First-principles data

r2SCAN predicts that ThCo2CAs (Cmcm) has an E_form of -0.4 eV per atom.
r2SCAN gives Ir₂S₄Zn (C2/m) an E_form of -0.5 eV per atom.
r2SCAN predicts that LiGdMgN2 (P2/m) has an E_form of -1.1 eV per atom.
r2SCAN predicts that Ti2BO (P-6m2) has an E_form of -1.8 eV per atom.
r2SCAN predicts that Pt14CuGe (P-1) (no spin) has an E_form of -0.1 eV per atom.
r2SCAN predicts that Ag₃CaO₁₂V₂Zn₂ (Pn-3) has an E_form of -1.6 eV per atom.
r2SCAN gives CuS₈V₄ (F-43m) an E_form of -1.0 eV per atom.
r2SCAN predicts that Ba₁₆GdO₄₀Sc₁₅ (P1) has an E_form of -3.4 eV per atom.
r2SCAN gives PtReTaZn (F-43m) an E_form of -0.3 eV per atom.
r²SCAN+rVV10 predicts that thorium monosilicide (Cmcm) has an E_form of -0.7 eV per atom. In the lab, ThSi (Pnma) shows a formation enthalpy of -30.6 kcal/mol (298 K).
r²SCAN+U predicts that Ba2NiIrO6 (P-6m2) has an E_form of -2.0 eV per atom.
r²SCAN+U gives CoLiO₇P₂ (P2₁) an E_form of -2.2 eV per atom.
vdW-DF-cx predicts that tantalum disulfide (P-62c) has an E_form of -1.1 eV per atom. As measured, TaS2 (phase not stated) has a formation enthalpy of -354 kJ/mol (298.15 K).
r2SCAN gives LiYO2 (R-3m) an E_form of -3.1 eV per atom.
r2SCAN predicts that Al₄Au₄Sr₃ (I-43m) has an E_form of -0.7 eV per atom.
r2SCAN gives O₆Sc₂Sr₂Y (I4/mmm) an E_form of -3.4 eV per atom.